{"formula": "In-Ga-O in the amorphous phase (In:Ga at. ratio 2:1)", "case": "O atom (bonded to 2 In and 2 Ga; 3.90 Å from the defect) at interstitial H (charge +1; as a hydroxyl; nearest metals In at 2.5 Å, In at 2.6 Å, Ga at 2.6 Å, In at 2.6 Å and In at 2.7 Å)", "xc": "LAK on r²SCAN geometries", "remark": "such values missed their lab check; a learned potential made the glass", "¹⁷O quadrupolar coupling constant C_Q [MHz]": 1.91}
{"formula": "Ru2Al3", "sg": "I4/mmm", "case": "neutral aluminum vacancy, lowest-energy Al site, referenced to elemental Al", "xc": "RPBE on rescaled r²SCAN geometries", "remark": "not checked against measurements", "ΔE_f [eV]": 2.90}
{"formula": "one He atom on free-standing monolayer 1H-WSe2 with two Se vacancies, one in each face and as close as they can be", "xc": "r²SCAN+rVV10", "remark": "r2SCAN+rVV10 missed its lab check on the few such cases measured; bonds of the sheet break open", "potential energy at the permeation saddle point relative to infinite gas–sheet separation [eV]": 4.14, "diffusion barrier through the sheet, starting from the physisorption site [eV]": 4.16}
{"formula": "Ca3Zr2O7 in the Ruddlesden-Popper structure", "case": "(001) film at 0% biaxial strain, space group Cmc21", "xc": "DFT-PBEsol", "remark": "not checked against measurements", "lowest Γ-point optical phonon frequency (24-atom cell, no LO-TO splitting) [cm⁻¹]": 87, "maximum zone-center optical frequency ω_max for the 24-atom cell excluding LO-TO splitting [cm⁻¹]": 745}
{"formula": "Ba2TiO4 in the Ruddlesden-Popper structure", "case": "(001) film at 0% biaxial strain, space group Fmm2, the ideal Ruddlesden-Popper cell's axes a ≤ b", "xc": "r²SCAN+rVV10", "remark": "not checked against measurements", "cell parameter a [Å]": 4.000, "lattice parameter b [Å]": 4.000, "c [Å]": 13.276, "V_f.u. [Å^3]": 106.22, "⟨B–X–B⟩ angle (B = octahedral cation, X = bridging anion) [degrees]": 177.1}
{"formula": "In-Zn-O in the amorphous phase (In:Zn at. ratio 2:1)", "case": "O atom (bonded to 2 In and 2 Zn; 3.99 Å from the defect) at an O vacancy (charge +2; the missing O was bonded to 3 In and 1 Zn; nearest metals Zn at 1.9 Å, In at 2.3 Å, In at 2.6 Å, In at 2.7 Å and In at 3.2 Å)", "xc": "HSE06 on r²SCAN geometries", "remark": "such values missed their lab check; a learned potential made the glass", "¹⁷O quadrupolar coupling constant C_Q [MHz]": -2.27}
{"formula": "Cl⁺ fragment ion production via e⁻ + HfHCl → HfH + Cl⁺ + 2e⁻ in the gas phase", "xc": "CCSD(T)//ωB97X-D3(BJ)", "remark": "not checked against measurements", "E_th (thermochemical, 0 K) [eV]": 18.02}
{"formula": "a-InGaZnO (In:Ga:Zn = 3:1:2)", "case": "In atom (bonded to 5 O; 2.42 Å from the defect) at an O vacancy (charge +2; the missing O was bonded to 3 In and 1 Zn; nearest metals In at 2.4 Å, In at 2.4 Å, In at 2.4 Å, Zn at 2.9 Å and In at 3.2 Å)", "xc": "HSE06 on r²SCAN geometries", "remark": "such values missed their lab check, which had only other elements; a learned potential made the glass", "quadrupole coupling constant C_Q of ¹¹⁵In [MHz]": 266}
{"formula": "W(CH2)/W(110)", "xc": "r²SCAN+rVV10//rev-vdW-DF2", "remark": "the same calculation in rev-vdW-DF2 missed its lab check", "ΔE_f (vs. W(s), CH4(g), H2(g)) [eV]": 1.74}
{"formula": "adsorbed cyclo-CCCH2CH2CCCH2CH on the (211) surface of iridium", "xc": "rev-vdW-DF2", "remark": "this method missed its lab check", "formation energy (reference species: CH4(g), H2(g)) [eV]": 6.71}
{"formula": "reaction MoCp(CO)2(NO)(g) + 6 O2(g) → Mo(s) + 7 CO2(g) + 5/2 H2(g) + NO(g)", "xc": "r²SCAN+rVV10//rev-vdW-DF2", "remark": "this method missed its lab check, putting depositions too far uphill", "electronic energy change of the reaction, ΔE [eV]": -22.52, "Gibbs reaction energy at 200 °C, all gases at 1 bar each [eV]": -24.64, "Gibbs reaction energy at 300 °C, all gases at 1 bar each [eV]": -25.02, "Gibbs reaction energy at 400 °C, all gases at 1 bar each [eV]": -25.41}
{"formula": "interstitial H near the Si4O5N2/Si(001) interface", "case": "on the a-Si4O5N2 side, 4.3 Å from interface 1, bonds: 1 N at charge +1, 1 Si at charge -1", "xc": "DFT-HSE06", "remark": "one site in one model", "total spin magnetisation in charge state +1 [μ_B]": 0.00, "shortest bond length of the H atom, to N, charge state +1 [Å]": 1.029, "IAO atomic charge of H for the defect in charge state +1 [e]": 0.36}
{"formula": "gaseous MgMe", "case": "name: methylmagnesium", "xc": "binary-encounter-Bethe (BEB) theory on Hartree-Fock orbitals with an ωB97M-V threshold", "remark": "not checked against measurements", "total cross section for ionization by electron impact at 50 eV [Å²]": 7.15, "total cross section for ionization by electron impact at 70 eV [Å²]": 6.91, "total cross section for ionization by electron impact at 100 eV [Å²]": 6.26, "total cross section for ionization by electron impact at 200 eV [Å²]": 4.51, "total cross section for ionization by electron impact at 500 eV [Å²]": 2.47, "total cross section for ionization by electron impact at 1000 eV [Å²]": 1.46}
{"formula": "TiN", "sg": "Fm-3m", "case": "under uniaxial tension along [210], all other stress components relaxed", "xc": "DFT-r2SCAN", "strain perpendicular to both the pulling direction and [001] at 1% axial extension [%]": -0.3, "strain perpendicular to both the pulling direction and [001] at 2.5% axial extension [%]": -0.6, "strain perpendicular to both the pulling direction and [001] at 5% axial extension [%]": -1.2, "strain perpendicular to both the pulling direction and [001] at 7.5% axial extension [%]": -1.7, "strain perpendicular to both the pulling direction and [001] at 10% axial extension [%]": -2.2}
{"formula": "single V atom on suspended 1H-MoS2 monolayer with a 21.8° 5-7 tilt grain boundary having Mo-Mo bonds", "xc": "HSE06+rVV10 on r²SCAN+rVV10 geometries", "remark": "not checked against measurements; leaving the opening costs more", "barrier to cross the sheet from its landing position [eV]": 0.84}
{"formula": "a-InGaZnO (In:Ga:Zn = 2:1:2)", "case": "O atom (bonded to 2 In, 1 Ga and 1 Zn; to 2 In and 1 Ga without the defect; 1.72 Å from the defect) at interstitial H (charge -1; as a hydroxyl; nearest metals Ga at 2.3 Å, In at 2.4 Å, In at 2.6 Å, Zn at 2.7 Å and In at 2.9 Å)", "xc": "LAK on r²SCAN geometries", "remark": "such values missed their lab check; a learned potential made the glass; metals trap two of the electrons, and in HSE06 such forms are almost never as stable as charge +1", "¹⁷O quadrupolar coupling constant C_Q [MHz]": -3.82}